Ba₂LaRuO₆ [R3̄] was studied in AM05 (remark: doubtful: it includes the strain energy of another functional's geometry), where its formation energy equals -2.5 eV atom⁻¹.